Computed values

At the MVS level, K2PbSSe in P2_1/m, no. 11 shows a direction-averaged hole mass mh (harmonic mean) of 0.903 m_e.

According to r²SCAN-L, Mg2Si3O8 in C2/m, no. 12 has a direction-averaged hole mass mh (harmonic mean) of 3.142 m_e.

At the LDA level, YAgSTe in P2_1, no. 4 shows a direction-averaged hole mass mh (harmonic mean) of 0.495 m_e.

According to PBEsol, InAl4As2Sb3 in Cm has a direction-averaged hole mass mh (harmonic mean) of 0.159 m_e, a GH of 30.09 GPa, a VRH Young's modulus of 76.78 GPa, a ν_VRH of 0.276 and an empirical Vickers hardness estimate of 4.544 GPa.

At the WC level, ordered GeMgSe0.5STe0.5 in Cm, no. 8 shows a direction-averaged hole mass mh (harmonic mean) of 0.303 m_e.

According to vdW-DF2, KLaHfZrO6 in Cm, no. 8 (remark: doubtful) has a direction-averaged hole mass mh (harmonic mean) of 3.073 m_e.

According to BLYP, ordered Cd0.75Mg0.25S in Cm, no. 8 has a direction-averaged hole mass mh (harmonic mean) of 0.418 m_e.

According to HLE17, SrHN in I4mm, no. 107 (remark: doubtful) has a direction-averaged hole mass mh (harmonic mean) of 1.062 m_e.

At the TM level, BaSrAgSbO6 in I-4, no. 82 (remark: doubtful) shows a direction-averaged hole mass mh (harmonic mean) of 1.189 m_e.

At the r2SCAN level, cesium hexachlorotantalate(V) in C2/m, no. 12 (remark: doubtful) shows a direction-averaged hole mass mh (harmonic mean) of 3.395 m_e.

At the PBEsol level, YAgTe2 in P-3m1 (remark: doubtful: the gap is so narrow that the bands may be inverted) shows a direction-averaged hole mass mh (harmonic mean) of 0.192 m_e.

At the PBEsol level, BaSb2AlGaO7 in R3, no. 146 shows a direction-averaged hole mass mh (harmonic mean) of 1.427 m_e and an E_mix (ref. BaSb2Al2O7 and BaSb2Ga2O7, both R32) of -0.311 meV atom⁻¹.

At the PBEsol+D3(BJ) level, LiBeAs in P63mc shows a direction-averaged hole mass mh (harmonic mean) of 0.224 m_e.

According to HSE06, IrIBr2 in C2, no. 5 has a direction-averaged hole mass mh (harmonic mean) of 1.726 m_e.

At the WC level, Sr3CaSn2O8 in Amm2 (remark: doubtful) shows a direction-averaged hole mass mh (harmonic mean) of 1.305 m_e.

According to MS0, MgBiO3 in R-3, no. 148 has a direction-averaged hole mass mh (harmonic mean) of 1.577 m_e.

According to r2SCAN, Li2SOH2 in Pmn2_1, no. 31 has a direction-averaged hole mass mh (harmonic mean) of 0.929 m_e and an E_mix (ref. LiOH and LiSH, both Ama2) of 28.73 meV atom⁻¹.

According to PBEsol, ordered Li2SiTe0.5Se2S0.5 in Cm, no. 8 has a direction-averaged hole mass mh (harmonic mean) of 1.226 m_e, a GH of 12.23 GPa, a VRH Young's modulus of 32.37 GPa, a highest Γ-point phonon frequency of the simulation cell of 462.5 cm-1, an E_mix (ref. Li2SiSe2S and Li2SiTeSe2, both Cmc21) of 10.67 meV atom⁻¹ and a ν_VRH of 0.323.

At the LDA+U level, Cu2CrS4 in P-42m, no. 111 (remark: doubtful) shows a direction-averaged hole mass mh (harmonic mean) of 0.768 m_e.

According to LDA, a freestanding sheet of ordered GaTe0.5Se0.5 in P6_3mc, no. 186 (2 layers thick) has a direction-averaged hole mass mh (harmonic mean) of 1.621 m_e.

According to vdW-DF-C09, CsVCl6 in C2/m, no. 12 (remark: doubtful: it relaxed to a cell whose proportions differ from the given one's by over 8%) has a direction-averaged hole mass mh (harmonic mean) of 1.315 m_e.

According to TASK, BaPbZr2O6 in Imm2 has a direction-averaged hole mass mh (harmonic mean) of 1.328 m_e.

At the MS2 level, SnPb2TeO4Br2 in Amm2 shows a direction-averaged hole mass mh (harmonic mean) of 1.246 m_e.

According to PBEsol, ordered Mg0.5Cd0.25Zn0.25S in Cm, no. 8 has a direction-averaged hole mass mh (harmonic mean) of 0.527 m_e, a GH of 20.05 GPa, a VRH Young's modulus of 54.39 GPa, a ν_VRH of 0.356 and a polycrystalline P-wave velocity of 5.208 km/s.